compound & symmetry & case & theory & result \\
\hline
SiCO$_{4}$ & Cmmm, #65 & at 2 GPa & PBE+D3(BJ) & maximum distance from O to its first-shell neighbors 1.670 Å; volume change -2.914 % \\
ordered W$_{0.5}$Mo$_{0.5}$S$_{2}$ & P$\bar{6}$m2, #187 & +2.25% biaxial strain in the (0001) plane, other dimensions held & PBE+D3(BJ) & low-frequency dielectric constant 12.5 \\